Computed values

Crystal  Space group  Theory  Result
orthorhombic Rb2B3C22  Cmmm, No. 65  DFT (r2SCAN)  shear modulus μ 61 GPa; elastic modulus (E) 149 GPa
trigonal Ir2Sr5O9  P321, No. 150  hybrid DFT (HSE06)  calculated band gap Eg 1.4 eV